Calculated properties

DFT-PBEsol predicts that neutral antisite Mg on the Ge sublattice in MgGeP2O8 [C2/m] (48-atom supercell, referenced to the pure elements) has a formation energy of 0.62 eV. hybrid DFT (HSE06) gives NbW2Mo4 (100) [I4mm] (4.7 Å slab) a work function of 3.79 eV. DFT-PBEsol predicts that Re substituting for Pt in Pt3In2 [P63/mmc] (1 in 24) has a density of states within about 0.4 eV of the Fermi level of 0.317 states/eV per atom. vdW-DF3-opt1 gives Au substituting for P (site 4 of 5) in beryllium diphosphide (BeP2) [C2/c] (site fraction 1/32) (remark: doubtful: it includes the strain energy of another functional's geometry) a substitution energy of 1.48 eV. DFT (r2SCAN) predicts that a neutral O vacancy defect (site 8 of 10) in TaNbV2O10 [P1] (28-atom supercell, referenced to the pure elements) has a formation energy of 1.80 eV. DFT-PBEsol gives V2Ir3Al (110) [P4/mmm] (5.9 Å slab) a work function of 4.93 eV. DFT (r2SCAN) gives ScZrTiAl [P4/nmm] a density of states within about 0.4 eV of the Fermi level of 0.965 states/eV per atom. DFT (r2SCAN) predicts that La4Bi2AsN2 [C2/m] has a lattice constant a of 16.43 Å, a lattice constant b of 4.225 Å, a lattice constant c of 9.264 Å, a density of 6.332 g/cm³, a mean distance to the nearest neighbour of 2.514 Å and a β of the conventional cell of 118.6 °. DFT (r2SCAN) gives the (110) surface of HfRuCoAl [F-43m] (8.6 Å film) a mean distance to the nearest neighbour of 2.570 Å, a distance between the film's outermost nuclei of 6.576 Å and a shortest distance between two atoms of 2.488 Å. HSE03 gives Al substituting for Cd in Ca5Cu2Cd [Fmmm] (site fraction 1/4) a density of states within about 0.4 eV of the Fermi level of 0.588 states/eV per atom. PET-OMat-S (machine-learned potential) gives Sb substituting for Mo in D019 MoIr3 (site fraction 1/6) a substitution energy of 2.09 eV. SCAN gives Pt3RhAl4 [Im-3m] a volume of 13.7 Å³/atom.